Calculations on the neutral Te vacancy (VTe) (site 1 of 6) in Mo3WS2Te6 (Cm) (24-atom host supercell, chemical potentials taken from the elemental phases) with DFT-HSE06 (remark: doubtful: it includes the strain energy of another functional's geometry) yield a defect formation energy of 2.58 eV.

Calculations on the neutral Ge vacancy (VGe) in potassium germyl (Pmn21) (40-atom host supercell, chemical potentials taken from the elemental phases) with DFT-HSE06 (remark: doubtful: it includes the strain energy of another functional's geometry) yield a defect formation energy of 0.91 eV.

With PET-OMat-S (machine-learned potential), we obtain for a neutral Nb vacancy in TiMo2NbC4 (P-1) (32-atom cell, from the pure elements) a defect formation energy of 3.64 eV.

With DFT-r2SCAN, we obtain for a neutral Sn antisite on the Hf site (SnHf) (14-fold site) in Sn4Hf5 (P63/mcm) (Hf-rich limit, 36-atom supercell) a defect formation energy of 3.03 eV.

Calculations on the neutral P vacancy (VP) (site 3 of 3) in Al3In4P3As4 (P1) (42-atom host supercell, chemical potentials taken from the elemental phases) with PET-OMat-S (machine-learned potential) yield a defect formation energy of 2.35 eV.

Calculations on the neutral Al vacancy (VAl) (site 1 of 6) in Al6P3As2Sb (Cm) (36-atom host supercell, chemical potentials taken from the elemental phases) with r²SCAN+D3(BJ)-ATM yield a defect formation energy of 3.72 eV.

With DFT-r2SCAN, we obtain for a neutral Mg antisite on the Sn site (MgSn) in SnIn2MgO6 (R3) (40-atom host supercell, chemical potentials taken from the elemental phases) a defect formation energy of 2.45 eV.

Calculations on the neutral N vacancy (Vac_N) (site 3 of 4) in Mo5V3N8 (P2/m) (32-atom host supercell, chemical potentials taken from the elemental phases) with optB88-vdW (remark: doubtful: it includes the strain energy of another functional's geometry) yield a defect formation energy of 2.89 eV.